## monoclinic HfO2 (P21/c), interstitial Fe, charge -1, spin 1/2, about C1 symmetry, nucleus: Hf with 7 O at 2.10 to 2.26 Å and 1 Fe at 2.70 Å, 2.7 Å from the atom with the most spin
HSE06 hybrid DFT results
remark: hardly checked against measurements for such a metal; the orbital term is left out, and may be large; the isotropic part lacks core polarization
principal ¹⁷⁷Hf hyperfine value (smallest in size): -1.40 MHz
principal ¹⁷⁷Hf hyperfine value (middle in size): -1.89 MHz
principal ¹⁷⁷Hf hyperfine value (largest in size): -13.2 MHz

## solid Zr(C16H20)(BH4)2 (C16H20 has SMILES CC(C)(c1ccc[cH-]1)C(C)(C)c1ccc[cH-]1), molecular solid, P-1, 2 f.u. per primitive cell
rev-vdW-DF2 results
mean Zr-C bond length: 2.503 Å
mean Zr-B bond length: 2.581 Å
shortest intermolecular B-H contact: 2.74 Å
shortest intermolecular C-H contact: 2.75 Å
shortest intermolecular C-C contact: 3.34 Å

## wurtzite GaN with Lu on 33.3% of the cation sites, (0001) film at -3% biaxial strain, one quasi-random Ga32Lu16N48 cell, single domain
DFT-LDA results
remark: not checked against measurements
piezoelectric constant e33: 0.89 C/m²
piezoelectric constant e31: -0.61 C/m²
piezoelectric constant e15: -0.51 C/m²
piezoelectric constant e31,f of a clamped film: -1.03 C/m²

## process that consumes Mo(CO)6(g) and 3 O2(g) and evolves 6 CO2(g) per atom of solid molybdenum deposited
r2SCAN+rVV10//rev-vdW-DF2 results
remark: this method missed its lab check, putting depositions too far uphill
electronic reaction energy: -14.12 eV
reaction free energy with each gas at 1 bar (200 °C): -14.79 eV
reaction free energy with each gas at 1 bar (300 °C): -14.96 eV
reaction free energy with each gas at 1 bar (400 °C): -15.12 eV

## hydrogenated amorphous silicon carbonitride (a-SiCN:H, 39 at.% H, Si36N22C28H54 cell), reaction Si-H + NH3 → Si-NH2 + H2 of one molecule with one Si-H bond, one typical 1.49 Å Si–H bond, bonded neighbours: 1 H and 3 C for the target Si, 1 Si for the outgoing H
PBE0-D3(BJ) on r2SCAN+rVV10 geometries results
remark: the same calculation in r2SCAN+rVV10 missed its lab check on reaction energies; the glass is a bond-switching model
reaction energy (from the free gas and the empty glass, with the by-product removed to the gas, negative if favourable): -0.39 eV

## the aqueous cleavage of the Si-N bond of Si(NH2)3-NHBH2 (a cluster model of SiBN) by HF, 3 further explicit waters, etchant at 1 mol/L, associative path
ωB97M-V/C-PCM//B3LYP-D4 results
remark: this method missed its lab check; probably overstates the barrier, as another protonated group would leave first; ωB97M-V's Si-N barriers are far below those from measured etch rates
Gibbs energy barrier at 25 °C (largest rise from the reactants or any minimum reached first, even off the path): 94.0 kJ/mol
log10 of the Eyring rate per bond in s⁻¹ (25 °C, 1 mol/L of etchant): -3.7

## gaseous MoOCl(OMe), name: chloro(methoxo)oxomolybdenum
binary-encounter-Bethe (BEB) theory on Hartree-Fock orbitals with an ωB97M-V threshold results
remark: not checked against measurements; Hartree-Fock's electronic state may differ from DFT's
total electron-impact ionization cross section at 10 eV: 0.0838 Å²
total electron-impact ionization cross section at 12 eV: 0.249 Å²
total electron-impact ionization cross section at 15 eV: 1.24 Å²
total electron-impact ionization cross section at 20 eV: 3.80 Å²
total electron-impact ionization cross section at 30 eV: 7.74 Å²
total electron-impact ionization cross section at 50 eV: 11.2 Å²

## surface reaction WBr5* + SiCl3* ⟶ WBr4* + SiBrCl3* on the Si-terminated tetragonal WSi2(112) slab
harmonic transition-state theory on RPBE//rev-vdW-DF2 results
remark: further bonds break past the saddle
log10 of the forward rate constant in s⁻¹ (200 °C, per site at unit coverages): -9.2
log10 of the forward rate constant in s⁻¹ (300 °C, per site at unit coverages): -5.5
log10 of the forward rate constant in s⁻¹ (400 °C, per site at unit coverages): -2.9

## gaseous Mg(NH2), name: amidomagnesium
binary-encounter-Bethe (BEB) theory on Hartree-Fock orbitals with an ωB97M-V threshold results
remark: not checked against measurements
total electron-impact ionization cross section at 8 eV: 0.315 Å²
total electron-impact ionization cross section at 10 eV: 1.03 Å²
total electron-impact ionization cross section at 12 eV: 1.81 Å²
total electron-impact ionization cross section at 15 eV: 2.80 Å²
total electron-impact ionization cross section at 20 eV: 4.16 Å²
total electron-impact ionization cross section at 30 eV: 5.56 Å²

## gaseous TeHMe, name: hydrido(methyl)tellurium
CCSD(T)//ωB97X-D3(BJ) results
remark: not checked against measurements; the ion is at best metastable
adiabatic electron affinity (the anion is in loosely held pieces): -0.08 eV
anion vertical detachment energy (the anion is in loosely held pieces): 2.10 eV

## the gas-phase dissociative ionization e⁻ + TaCl3(OMe) → TaCl3 + OCH3⁺ (rearranged) + 2 e⁻
PBE0-D3(BJ)//ωB97X-D3(BJ) results
remark: not checked against measurements; a ground state's spin is unsure
thermochemical threshold energy at 0 K: 11.79 eV

## amorphous InGaZnO4 quenched at 270 K/ps, In atom (neighbours O at 2.10, 2.16, 2.22, 2.23, 2.24 and 2.27 Å; nearest metal Zn at 3.09 Å; 5.0 Å from the defect) at an O vacancy (charge +1; the missing O was bonded to 2 In, 1 Ga and 1 Zn; nearest metals Ga at 1.9 Å, Zn at 2.0 Å, In at 2.2 Å, In at 2.3 Å and In at 3.7 Å)
LAK on r2SCAN geometries results
remark: not checked against measurements; a learned potential made the glass; it may ionize in a larger cell; the isotropic part lacks core polarization; this form is never the stable one in HSE06
isotropic ¹¹⁵In hyperfine coupling: 209 MHz
principal ¹¹⁵In hyperfine value (smallest in size): 205 MHz
principal ¹¹⁵In hyperfine value (middle in size): 206 MHz
principal ¹¹⁵In hyperfine value (largest in size): 216 MHz